DFT results

formula	symmetry	functional	result
tetragonal PaIrPd2	No. 123	r²SCAN	density of states at the Fermi energy including spin-orbit interaction 0.16 per eV per atom
Ca3B2S6	C2/c	r²SCAN+SOC	SOC-induced valence-band spin splitting 0.00 meV; valence-band spin-splitting strength αv 0.00 eV Å; spin splitting of the conduction band 0.00 meV; coefficient α of the linear-in-k spin splitting in the conduction band 0.00 eV Å